{"compound": "initially clean Al(111) surface with O at a coverage of 3.6 × 10¹⁴ cm⁻²", "system": "recoil ejection of AlO from the surface, outward-normal kick to the whole AlO group incl. shared ligands, 6 Al-Al, 1 Al-O and 2 O-Al bonds to the surface, Al 0.61 Å below the highest atom, 0.83 nm² cell, 0 K, single trajectory at 12.33 eV recoil", "method": "r2SCAN molecular dynamics", "pull-back force on AlO at 63.91 fs [eV/Å]": 1.79, "pull-back force on AlO at 77.68 fs [eV/Å]": 1.46, "pull-back force on AlO at 93.59 fs [eV/Å]": 1.01, "pull-back force on AlO at 112.84 fs [eV/Å]": 0.49, "pull-back force on AlO at 133.06 fs [eV/Å]": 0.25, "pull-back force on AlO at 152.97 fs [eV/Å]": 0.27}